{"formula": "Rh", "sg": "Fm3̄m", "case": "lithium at a substitutional site", "xc": "optB86b-vdW on r²SCAN geometries", "remark": "not checked against measurements", "solution energy (against bulk Li) [eV]": -0.06}
{"formula": "silicon (100)-(2×1) surface in which every dimer carries one OH group and one hydrogen atom (OH always on the same side of the row)", "case": "reaction MoO2Cl2 → MoOCl2(H)* + O* (in which the surface's Si-Si bond parts, with what it took from the surface in brackets), at a gas pressure of 10 Pa, in a 1.18 nm² simulation cell", "xc": "transition-state theory on optB88-vdW//r²SCAN+rVV10", "remark": "r2SCAN+rVV10 missed its lab check on sticking probabilities; with estimated vibrations", "log10 of the rate constant of the reaction from the adsorbed state in s⁻¹ (250 °C)": 1.6}
{"formula": "gas-phase dissociative electron attachment e⁻ + MoCp(OMe) → MoCp⁻ + OCH3", "xc": "r²SCAN-D4//ωB97X-D3(BJ)", "remark": "not checked against measurements", "thermochemical threshold energy at 0 K [eV]": 3.64}
{"formula": "CH₃CH₂CHC* → CH₃CHCHC* + H* on Co/Si-terminated CoSi(100)", "xc": "harmonic transition-state theory on optB88-vdW//rev-vdW-DF2", "remark": "the same calculation in rev-vdW-DF2 missed its lab check on barriers", "log10 of the forward rate constant in s⁻¹ (200 °C)": 7.1, "log10 of the forward rate constant in s⁻¹ (300 °C)": 8.1, "log10 of the forward rate constant in s⁻¹ (400 °C)": 8.7, "log10 of the backward rate constant in s⁻¹ (300 °C, per site at unit coverages)": 8.7}
{"formula": "the gas-phase ion-pair formation e⁻ + HfCl(NMe2)2 → Hf(NMe2)2⁺ + Cl⁻ + e⁻", "xc": "ωB97M-V//ωB97X-D3(BJ)", "remark": "not checked against measurements", "thermochemical threshold energy at 0 K [eV]": 7.43}
{"formula": "an isolated pair of neutral Mo and Pd atoms", "case": "lowest electronic state found, head-on collision, by centre-of-mass energy", "xc": "scalar-relativistic Hartree-Fock", "remark": "not checked against measurements", "distance of closest approach (at 3 eV) [Å]": 2.016, "distance of closest approach (at 10 eV) [Å]": 1.698, "distance of closest approach (at 30 eV) [Å]": 1.415, "distance of closest approach (at 100 eV) [Å]": 1.142, "distance of closest approach (at 300 eV) [Å]": 0.915, "distance of closest approach (at 1000 eV) [Å]": 0.689}
{"formula": "rutile TiO₂", "sg": "P4₂/mnm", "case": "copper dopant on a titanium site, charge -2, spin 1/2, about C2h symmetry, nucleus: Ti with 6 O at 1.85 to 2.12 Å, 3.44 Å from the atom with the most spin, mean of 2 alike", "xc": "r²SCAN on HSE06 geometries", "remark": "hardly checked against measurements for such a metal; in a test radical the isotropic part was over 25% off the all-electron value", "isotropic ⁴⁷Ti hyperfine coupling a [MHz]": -1.53, "axial ⁴⁷Ti hyperfine coupling b (A∥ = a + 2b) [MHz]": -0.39}
{"formula": "H_i in a-In-Ga-O (In:Ga = 1:1)", "case": "number of atoms: 180, sample index: 7", "xc": "DD-PBE0", "remark": "a learned potential made the glass; not checked against measurements", "transition level below conduction band (+1/-1, between each charge's most stable site, counting only the hydride at -1) [eV]": -0.69, "transition level below conduction band (+1/-1, between each charge's most stable site) [eV]": -0.26}
{"formula": "a 3-atom Ir cluster on α-cristobalite SiO2(101) with 4.9 NH2 per nm²", "case": "lowest heaped or upright form", "xc": "r²SCAN+rVV10", "remark": "may include a change of the surface itself; the surface is metastable, as it has a lower form", "shortest Ir-Ir distance within the cluster [Å]": 2.35, "shortest distance to a surface N atom [Å]": 2.16, "net Bader charge on the cluster [e]": -0.22, "net Hirshfeld spin moment on the cluster [μB]": 3.0, "adhesion energy against the free cluster frozen in this shape (positive if bound) [eV]": 3.34}
{"formula": "beta-Si₃N₄", "case": "bismuth dopant on a silicon site, most stable geometry for each charge state", "xc": "DFT-r2SCAN", "remark": "the supercell may bias an open shell's anisotropy; not checked against measurements", "lowest principal value of the elastic dipole (positive if it expands the crystal) (charge -2, Fermi level at the valence band top) [eV]": 9.8, "middle principal value of the elastic dipole (positive if it expands the crystal) (charge -2, Fermi level at the valence band top) [eV]": 11.9, "highest principal value of the elastic dipole (positive if it expands the crystal) (charge -2, Fermi level at the valence band top) [eV]": 34.4}
{"formula": "Zn and V co-doped wurtzite AlN (8.33% and 4.17% of cation sites, respectively)", "case": "σ = 0, Al₄₂Zn₄V₂N₄₈ SQS (one configuration), homogeneous P reversal, wurtzite → h-BN-like → inverted wurtzite", "xc": "r²SCAN+rVV10", "remark": "not checked against measurements", "switching barrier [meV per formula unit]": 215.5, "energy of the reversed state relative to the start, with the dopants left in place [meV per formula unit]": 4.1, "spontaneous polarization (half the charge switched along c) [μC/cm²]": 133.8}
{"formula": "Pt(111)-supported Au3 cluster", "case": "lowest-energy isomer identified, without surface reaction", "xc": "RPBE", "remark": "the same calculation in r2SCAN+rVV10 missed its lab check", "binding energy per atom against isolated adatoms (positive if bound) [eV]": 0.06, "energy to detach one atom as an isolated adatom [eV]": 0.12, "energy per atom relative to the bulk metal [eV]": 0.08, "binding energy per atom against free atoms (positive if bound) [eV]": 2.37}
{"formula": "bare Mo(110)", "case": "reaction TiCl2* → TiCl* + Cl* (further dissociation; following TiCl4 → TiCl3* + Cl* and then TiCl3* → TiCl2* + Cl*; the grafted Ti is bonded to four Mo of the surface), 1.12 nm² cell", "xc": "r²SCAN+rVV10", "remark": "the initial surface has a lower form", "zero-point correction to the reaction energy [eV]": 0.00}
{"formula": "α-TeO₂", "sg": "P4₁2₁2", "case": "arsenic dopant on an oxygen site", "xc": "DFT-HSE06", "remark": "the host's gap may be too narrow; not checked against measurements", "transition level above valence band (+3/+1) [eV]": 2.19, "transition level below conduction band (+3/+1) [eV]": 2.02, "transition level above valence band (+1/-1) [eV]": 2.24, "transition level below conduction band (+1/-1) [eV]": 1.97}
{"formula": "the gas-phase dissociative electron attachment e⁻ + AlMe(NH2) → AlMe + NH2⁻", "xc": "ωB97M-V//ωB97X-D3(BJ)", "remark": "not checked against measurements", "thermochemical threshold energy at 0 K [eV]": 2.17}
{"formula": "gaseous N,N'-dimethylacetamidine (HMe-amd)", "case": "N atom (bonded to 2 C), single molecule in vacuum", "xc": "r²SCAN+rVV10", "shortest bond length N-C [Å]": 1.28, "longest bond length N-C [Å]": 1.45}
{"formula": "(2×1)-reconstructed Ge(100) surface with each dimer atom capped by a single H", "case": "etch step (*Ge)2(*GeH)GeF + HF(g) → (*Ge)(*GeH)GeF2 + *GeH (HF breaking the Ge-Ge back bond), cell area 1.28 nm²", "xc": "r²SCAN+rVV10", "remark": "its k-points omit Γ, so the gap may be too wide", "highest occupied level of the slab (before the step, relative to vacuum) [eV]": -5.22, "lowest unoccupied level of the slab (before the step, relative to vacuum) [eV]": -3.83}
{"formula": "polar Pca2₁ orthorhombic ZrO₂", "case": "(001) thin film under -3% biaxial strain", "xc": "r²SCAN+rVV10", "density [g/cm³]": 6.283, "effective polar phonon frequency [cm-1]": 333}
{"formula": "an adlayer of CH3C on Ru(10-11)", "case": "0.93 nm² cell", "xc": "optB88-vdW//rev-vdW-DF2", "mean formation energy per adsorbate (8.6 per nm², against CH4(g) and H2(g)) [eV]": 0.90, "mean formation energy per adsorbate (9.7 per nm², against CH4(g) and H2(g)) [eV]": 1.10, "mean formation energy per adsorbate (10.8 per nm², against CH4(g) and H2(g)) [eV]": 1.29}
{"formula": "beta-Ga₂O₃", "sg": "C2/m", "case": "iron dopant on a gallium site neighboring hydrogen in an interstitial position, charge +1, at a 6-fold site of Ga, Cs symmetry, local vibrational mode: the highest of 3, mainly a stretch of O-H", "xc": "DFT-r2SCAN", "remark": "rough, as the stretch pulls hard on its neighbours", "isotope shift of the harmonic wavenumber (D in place of the defect's H) [cm-1]": -552.5, "harmonic H/D wavenumber ratio (D in place of the defect's H)": 1.354, "isotope shift of the harmonic wavenumber (¹⁸O in place of ¹⁶O at an O 1.06 Å from the defect's H) [cm-1]": -9.1}
{"formula": "MoNiP8", "sg": "P-31c", "case": "r2SCAN structure", "xc": "HSE06 + Boltzmann transport with a constant mean free path", "remark": "the same calculation in r2SCAN missed its lab check; its Fermi surface is small, so slight doping could change this greatly; this method found a gap on its coarse mesh, which may be false; the mean Hall coefficient's sign depends on the scattering that is assumed", "apparent carrier density from the size of the mean Hall coefficient at 295 K [×10²² cm⁻³]": 0.0932, "Hall mobility at 295 K per nm of mean free path [cm²/(V s)]": 3.13}
{"formula": "baddeleyite-type HfO₂", "case": "phosphorus dopant on an oxygen site, on O bonded to 4 Hf at 2.20 Å on average, magnetization 1 μB per cell at charge +4 and 0 μB per cell at charge +3", "xc": "DFT-HSE06", "remark": "it has rearranged away from the named sites; one charge is never the lowest (negative U); such values missed their lab check", "emission width at 0 K (electron capture at charge +4) [eV]": 0.49}
{"formula": "bare Ru(0001) surface relative to amorphous HfO₂ with 6.7 OH nm⁻²", "case": "initial uptake of HfCl4 after the inhibitor butanal (100 Pa; a full layer wherever it stays), P_prec = 10 Pa", "xc": "transition-state theory on optB88-vdW//r²SCAN+rVV10 (no better than guessing on published processes)", "remark": "r2SCAN+rVV10 missed its lab check on sticking probabilities; first steps on ideal surfaces, not a film's selectivity; one patch of a glass that a learned potential made; this approach missed its lab check on selectivity; uptake on HfO2 is rough; uptake on Ru(0001) is rough", "log10 of the uptake rate on Ru(0001) over that on HfO2 (150 °C)": -0.2, "log10 of the uptake rate on Ru(0001) over that on HfO2 (250 °C)": -0.7, "log10 of the uptake rate on Ru(0001) over that on HfO2 (350 °C)": -1.2}
{"formula": "SiCl₂OH(a) → SiCl₂(a) + OH(a) at the Si-terminated Mo₃Si(110) surface", "xc": "RPBE//rev-vdW-DF2", "activation barrier from the adsorbed reactant [eV]": 0.66}
{"formula": "oxidative attack of aqueous HO₂⁻ on the Si–H bond of SiF₃-H", "case": "with 3 extra water molecules treated explicitly, 1 mol L⁻¹ etchant, oxidation via a multistep mechanism", "xc": "ωB97M-V/C-PCM//B3LYP-D4", "remark": "this method missed its lab check; the change with temperature is unreliable; probably too high, as this functional overestimates saddles with a long O-O bond", "log10 of the Eyring rate per bond in s⁻¹ (80 °C, 1 mol/L of etchant)": -0.1}
{"formula": "gas-phase dissociative ionization e⁻ + Sn(O)Me2 → Sn(O)Me + CH3⁺ + 2 e⁻", "xc": "PBE0-D3(BJ)//ωB97X-D3(BJ)", "remark": "not checked against measurements", "thermochemical threshold energy at 0 K [eV]": 12.19}
{"formula": "Mg and Zr co-doped wurtzite GaN (4.17% and 4.17% of cation sites, respectively)", "case": "σ = 0, single SQS configuration, Ga₄₄Mg₂Zr₂N₄₈", "xc": "r²SCAN+rVV10", "remark": "this method missed its lab check", "optical permittivity perpendicular to c": 5.47, "optical permittivity along c": 5.65}
{"formula": "the gas-phase dissociative ionization e⁻ + C2F3Cl → CF2CCl + F⁺ + 2 e⁻", "case": "parent molecule: chlorotrifluoroethylene", "xc": "PBE0-D3(BJ)//ωB97X-D3(BJ)", "thermochemical threshold energy at 0 K [eV]": 22.38}
{"formula": "N₂O adsorbed on the clean α-Al₂O₃(0001) surface", "case": "not dissociated, surface concentration 0.73E14 cm-2", "xc": "rev-vdW-DF2//r²SCAN+rVV10", "adsorption energy (negative if bound) [eV]": -0.58}
{"formula": "(001) silicon with a Si₄O₅N₂ overlayer", "case": "Si dangling bond (backed by three Si, a model of the Pb1 centre) near the interface, 1.0 Å into the Si from interface 2, total charge +1, reaction: Si-H → bare Si + H in a nearby bond", "xc": "DFT-HSE06", "remark": "one path at one site in one model; this method missed its lab check", "energy of the transition state relative to the neutral passivated site alone and a hole at the valence edge of Si [eV]": 2.05}
{"formula": "chlorine substituted for nickel at the coincidence interface of NiAl(110) and oxygen-terminated alpha-quartz SiO₂(0001)", "case": "areal solute density 1/1.74 nm⁻², commensurate 15:8 surface cells, θ = 30°, ε(SiO₂) = 2.9%, 0.8%", "xc": "DFT-r2SCAN", "remark": "not checked against measurements; an idealized interface, with no sites tried inside the SiO2; the partner has distorted; a lower, rearranged form isn't counted; the conductor would break within itself first; the fracture surfaces are metastable; the bare oxygen-rich face may have a lower form", "free-surface segregation energy from a substitutional site in bulk NiAl (negative if bound) (solute on the NiAl fracture surface) [eV]": -5.81}
{"formula": "a 2-atom Co cluster on bare tetragonal W2N(001), of the β-Mo2N type", "case": "lowest form found, including any reaction with the surface", "xc": "RPBE", "remark": "the same calculation in r2SCAN+rVV10 missed its lab check; it reacts with the surface, and a lower structure may well be missing; the surface is metastable, as it has a lower form", "binding energy per atom against isolated adatoms (positive if bound) [eV]": -0.08, "energy per atom relative to the bulk metal [eV]": 0.02, "binding energy per atom against free atoms (positive if bound) [eV]": 4.33}